{"compound": "Fe2IrAu", "space_group": "C2/m", "method": "vdW-DF-cx", "density of states within about 0.4 eV of the Fermi level [states/eV per atom]": 0.886, "spin polarisation near the Fermi level [%]": -31.49, "largest spin moment on one atom [μB]": 2.891}